Compound  Space group  System  Functional  Remark  Result
SiO2 on Si3N4  -  Si atom (bonded to 3 O at 1.62 to 1.68 Å and 1 Si at 2.48 Å; 1.3 Å from the defect's centre; 3.9 Å into the amorphous SiO2 from the interface) at an O vacancy (charge 0; 5.1 Å into the amorphous SiO2 from the interface) in a stack  r2SCAN ΔSCF on HSE06 geometries  atoms' shifts narrowly missed their lab check; one small model of the interface; the frozen core made Si's shifts 12% too large in test molecules; includes this model's interface dipole  core-level Si 2p binding-energy shift (relative to the mean line inside the amorphous Si3N4 without the defect) 0.99 eV
Si4O5N2-on-silicon system with (001) substrate orientation  -  Si atom (bonded to 1 H at 1.47 Å, 2 O at 1.64 to 1.68 Å and 1 N at 1.76 Å; bonded to the added H; 1.7 Å into the amorphous Si4O5N2 from the interface) at an O vacancy with added H (charge 0; spin moment 1 μB; 0.3 Å into the amorphous Si4O5N2 from the interface) in a stack  HSE06 ΔSCF  atoms' shifts narrowly missed their lab check; one small model of the interface; the mean of any spin-split line; the frozen core made Si's shifts 12% too large in test molecules; includes this model's interface dipole  core-level Si 2p binding-energy shift (relative to the mean line inside the Si without the defect) 3.32 eV
monoclinic HfO2(001)/amorphous SiO2 stack  -  Si atom (bonded to 4 O at 1.59 to 1.67 Å; 2.3 Å from the defect's centre; 0.9 Å into the amorphous SiO2 from the interface) at interstitial H (charge +1; 1.7 Å into the amorphous SiO2 from the interface) in a stack  HSE06 ΔSCF  atoms' shifts narrowly missed their lab check; one small model of the interface; the frozen core made Si's shifts 12% too large in test molecules  core-level Si 2p binding-energy shift (relative to the same atom without the defect) 1.17 eV
amorphous SiO2 between TaN(001) electrodes with 4.0 more O per nm²  -  Si atom (bonded to 3 O at 1.63 to 1.65 Å and 1 Si at 2.41 Å; 1.5 Å from the defect's centre; 3.0 Å into the amorphous SiO2 from the electrode's outer plane) at an O vacancy (3.9 Å into the amorphous SiO2 from the electrode's outer plane) in a stack  PBEsol ΔSCF on r2SCAN geometries  atoms' shifts narrowly missed their lab check; one small model of the interface; the frozen core made Si's shifts 12% too large in test molecules  core-level Si 2p binding-energy shift (relative to the same atom without the defect) -0.35 eV; initial-state part of the Si 2p shift (relative to the same atom without the defect) 0.03 eV; final-state (screening) part of the Si 2p shift (relative to the same atom without the defect) -0.38 eV
SiO2-capped Si0.75Ge0.25(001) pseudomorphically strained to silicon  -  Si atom (bonded to 3 Si at 2.34 to 2.36 Å and 1 Ge at 2.37 Å; 4.9 Å from the defect's centre; 7.6 Å into the Si0.75Ge0.25 from the interface) at interstitial H (charge +1; 6.8 Å into the Si0.75Ge0.25 from the interface) in a stack  r2SCAN ΔSCF on HSE06 geometries  atoms' shifts narrowly missed their lab check; one small model of the interface; the alloy is an ordered stand-in; the frozen core made Si's shifts 12% too large in test molecules  core-level Si 2p binding-energy shift (relative to the same atom without the defect) 0.25 eV
film of Hf0.5Zr0.5O2 on SiO2-covered Si(001)  -  Si atom (bonded to 4 O at 1.60 to 1.68 Å; 4.1 Å from the defect's centre; 0.9 Å into the amorphous SiO2 from the SiO2/Hf0.5Zr0.5O2 interface nearest the channel's lower face) at interstitial H (charge +1; 1.2 Å into the amorphous SiO2 from the SiO2/Hf0.5Zr0.5O2 interface nearest the channel's lower face) in a stack  PBEsol ΔSCF on HSE06 geometries  atoms' shifts narrowly missed their lab check; one small model of the interface; a final state kept from drawing electrons into an empty level; the frozen core made Si's shifts 12% too large in test molecules; includes this model's interface dipole  core-level Si 2p binding-energy shift (relative to the mean line inside the Si without the defect) 3.78 eV; initial-state part of the Si 2p shift (relative to the mean line inside the Si without the defect) 1.89 eV; final-state (screening) part of the Si 2p shift (relative to the mean line inside the Si without the defect) 1.89 eV
model 2 of the amorphous SiO2/amorphous InGaZnO4 heterostructure  -  Si atom (bonded to 4 O at 1.57 to 1.78 Å; 1.9 Å from the defect's centre; 5.1 Å into the amorphous SiO2 from the interface) at an O vacancy (charge +2; 5.7 Å into the amorphous SiO2 from the interface) in a stack  PBEsol ΔSCF on HSE06 geometries  atoms' shifts narrowly missed their lab check; one small model of the interface; atoms move off their sites; the frozen core made Si's shifts 12% too large in test molecules  core-level Si 2p binding-energy shift (relative to the mean line inside the amorphous SiO2 without the defect) 2.12 eV; initial-state part of the Si 2p shift (relative to the mean line inside the amorphous SiO2 without the defect) 2.23 eV; final-state (screening) part of the Si 2p shift (relative to the mean line inside the amorphous SiO2 without the defect) -0.11 eV
Si3N4/GaN (polar faces)  -  Si atom (bonded to 1 H at 1.48 Å and 4 N at 1.79 to 2.08 Å; bonded to the added H; 1.3 Å into the amorphous Si3N4 from the interface at the N face (000-1) of GaN) at interstitial H (charge -1; 1.0 Å into the amorphous Si3N4 from the interface at the N face (000-1) of GaN) in a stack  PBEsol ΔSCF on HSE06 geometries  atoms' shifts narrowly missed their lab check; one small model of the interface; the frozen core made Si's shifts 12% too large in test molecules  core-level Si 2p binding-energy shift (relative to the same atom without the defect) -1.18 eV; initial-state part of the Si 2p shift (relative to the same atom without the defect) -1.20 eV; final-state (screening) part of the Si 2p shift (relative to the same atom without the defect) 0.02 eV
HfO2/SiO2 on (001) Si0.75Ge0.25 coherently strained to silicon  -  Si atom (bonded to 3 Si at 2.35 to 2.37 Å and 1 Ge at 2.39 Å; 3.9 Å from the defect's centre; 7.3 Å into the Si0.75Ge0.25 from the Si0.75Ge0.25/SiO2 interface at the channel's upper face) at a Si vacancy (charge 0; spin moment 2 μB; 7.3 Å into the Si0.75Ge0.25 from the Si0.75Ge0.25/SiO2 interface at the channel's upper face) in a stack  r2SCAN ΔSCF on HSE06 geometries  atoms' shifts narrowly missed their lab check; one small model of the interface; the alloy is an ordered stand-in; the mean of any spin-split line; the frozen core made Si's shifts 12% too large in test molecules  core-level Si 2p binding-energy shift (relative to the same atom without the defect) -0.14 eV
diamond cubic silicon  -  Te–Pt defect pair (TeSi–PtSi), charge 0, atom: Si with 1 Pt at 2.31 Å and 3 Si at 2.32 to 2.33 Å, 2.3 Å from the defect  PBEsol ΔSCF on r2SCAN geometries  such values missed their lab check; the ground state's spin is unsure; one k-point can split like atoms by about 0.3 eV; the frozen core may make Si's shifts 10 to 20% too large  core-level Si 2p binding-energy shift (relative to the perfect crystal) -0.68 eV
4H-silicon carbide  P63mc  Si–Cl defect pair (SiC–ClC), 4H polytype, charge +1, on the C site with 4 Si at 1.88 to 1.90 Å and the C site with 4 Si at 1.89 Å, atom: Si with 4 Si at 2.13 to 2.17 Å, part of the defect  PBEsol ΔSCF on r2SCAN geometries  such values missed their lab check; the frozen core may make Si's shifts 10 to 20% too large  core-level Si 2p binding-energy shift (relative to the mean over Si's sites in the perfect crystal) -2.20 eV
SiO2-on-silicon system with (110) substrate orientation  -  Si atom (bonded to 3 O at 1.62 to 1.64 Å and 1 Si at 2.43 Å; 1.4 Å from the defect's centre; 3.6 Å into the amorphous SiO2 from the interface) at an O vacancy (charge 0; 3.4 Å into the amorphous SiO2 from the interface) in a stack  PBEsol ΔSCF on HSE06 geometries  atoms' shifts narrowly missed their lab check; one small model of the interface; the frozen core made Si's shifts 12% too large in test molecules; includes this model's interface dipole  core-level Si 2p binding-energy shift (relative to the mean line inside the Si without the defect) 2.94 eV; initial-state part of the Si 2p shift (relative to the mean line inside the Si without the defect) 1.12 eV; final-state (screening) part of the Si 2p shift (relative to the mean line inside the Si without the defect) 1.82 eV